According to DFT (LDA), HfPtPd2 in #139 has an average volume per atom of 15 Å³/atom.
At the DFT-r2SCAN level, CuHgInTe3 in P1 shows an average volume per atom of 32 Å³/atom.
According to TM, K2TlTaSe4 in #121 has an average volume per atom of 31 Å³/atom.
At the DFT-PBEsol level, MgBe5S2Te4 in P3m1 (-3% uniaxial strain along [0001]) shows an average volume per atom of 21 Å³/atom.